Simulation summary

formula; system; theory; remark; shortest bond length N-C [Å]; longest bond length N-C [Å]; bond length N-Zr [Å]; height above the adsorbate-free surface's top heavy atom [Å]
am-SiO2 with a surface OH concentration of 4.1 per nm²; "N atom (in C8H26N4Zr; bonded to 2 C and Zr; one of 2 alike) of reacted Zr(NMe2)4 (turned into C8H26N4Zr (with H2 from the slab, on O)), coverage 0.69 per nm²"; r2SCAN+rVV10; "one small patch, and a learned potential made the glass; the surface is metastable, as it has a lower form; other products may be lower"; 1.44; 1.45; 2.06; 1.6